{"formula": "low-cristobalite SiO2(101) (single-silanol coverage: 4.9 nm⁻²)", "case": "band of the O-H stretch of hydrogen-bonded OH bonded to Si (one mode per cell) at the reacting site after the step O-HfCl3* + H2O2 → O-HfCl2(OOH)* + HCl (earlier: HfCl4 binds at O-H and loses Cl as HCl), 1.6 nm² surface cell", "xc": "r2SCAN+rVV10", "remark": "such values missed their lab check in r2SCAN+rVV10; the product may have lower forms; rough for a hydrogen-bonded group", "ν_anh (Morse estimate) [cm-1]": 3328}
{"formula": "hydroxylated h-La2O3(0001) slab carrying 10.0 OH groups per nm²", "case": "band of the O-H stretch of weakly hydrogen-bonded OH bonded to three La (the higher in wavenumber of 2 such; one mode per cell), 1.2 nm² surface cell", "xc": "r2SCAN+rVV10", "remark": "such values missed their lab check in r2SCAN+rVV10; one of several forms of this termination; rough for a hydrogen-bonded group", "ν_anh (Morse estimate) [cm-1]": 3588}
{"formula": "aminated m-HfO2(001) carrying 3.8 μ2-NH2 and 3.8 μ2-OH per nm²", "case": "band of the N-H stretch of weakly hydrogen-bonded NH bonded to two Hf and Si (one mode per cell) at the reacting site after the step N-H* + SiMe3(NMe2) → N-SiMe3* + HNMe2, 1.1 nm² surface cell", "xc": "r2SCAN+rVV10", "remark": "such values missed their lab check in r2SCAN+rVV10; the product may have lower forms; rough for a hydrogen-bonded group", "ν_anh (Morse estimate) [cm-1]": 3232}
{"formula": "AlN(10-10), with one NH2 on each top Al and one H on each top N", "case": "band of the antisymmetric N-H stretch of weakly hydrogen-bonded NH2 bonded to Al (2 modes per cell) at the reacting site after the step N-H* + N-Hf(NH2)3* → (N)2Hf(NH2)2* + NH3 (earlier: HfCl4 binds at N-H and loses Cl as HCl, then NH3 replaces the grafted group's Cl with NH2, releasing HCl (three times)), 0.9 nm² cell", "xc": "r2SCAN+rVV10", "remark": "the product may have lower forms; rough for a hydrogen-bonded group", "ν_anh (Morse estimate) [cm-1]": 3430}
{"formula": "(10-10) surface of GaN with one NH2 group bonded to each outermost gallium and one hydrogen atom to each outermost nitrogen", "case": "band of the antisymmetric N-H stretch of weakly hydrogen-bonded NH2 bonded to Ga (2 modes per cell) at the reacting site before the step N-H* + SiMe3(NMe2) → N-SiMe3* + HNMe2, 1.0 nm² surface cell", "xc": "r2SCAN+rVV10", "remark": "rough for a hydrogen-bonded group", "ν_anh (Morse estimate) [cm-1]": 3351}
{"formula": "β-Si3N4(0001) with 6.0 NH2/nm² and 6.0 NH/nm²", "case": "band of the N-H stretch of hydrogen-bonded NH bonded to Mo and Si (one mode per cell) at the reacting site after the step N-H* + Mo(NtBu)2(NMe2)2 → N-Mo(NtBu)2(NMe2)* + HNMe2, 1.5 nm² surface cell", "xc": "r2SCAN+rVV10", "remark": "such values missed their lab check in r2SCAN+rVV10; the product may have lower forms; rough for a hydrogen-bonded group", "ν_anh (Morse estimate) [cm-1]": 3165}
{"formula": "OH-terminated amorphous InGaZnO4 (6.9 OH nm⁻²)", "case": "band of the O-H stretch of weakly hydrogen-bonded OH bonded to two Zn (one mode per cell) at the reacting site before the step O-H* + O-SiH3* → (O)2SiH2* + H2 (earlier: SiH3(NiPr2) binds at O-H and loses NiPr2 as HNiPr2), 1.2 nm² surface cell", "xc": "r2SCAN+rVV10", "remark": "such values missed their lab check in r2SCAN+rVV10; one small patch, and a learned potential made the glass; rough for a hydrogen-bonded group", "ν_anh (Morse estimate) [cm-1]": 3499}
{"formula": "hydroxylated α-Al2O3(0001), with 15.3 bridging OH per nm²", "case": "band of the O-H stretch of hydrogen-bonded OH bonded to two Al and Ti (the higher in wavenumber of 2 such; one mode per cell) at the reacting site after the step O-SiMe3* + TiCl4 → O-TiCl3* + SiMe3Cl (earlier: SiMe3(NMe2) binds at O-H and loses NMe2 as HNMe2), 1.4 nm² cell", "xc": "r2SCAN+rVV10", "remark": "such values missed their lab check in r2SCAN+rVV10; the product may have lower forms; rough for a hydrogen-bonded group", "ν_anh (Morse estimate) [cm-1]": 3283}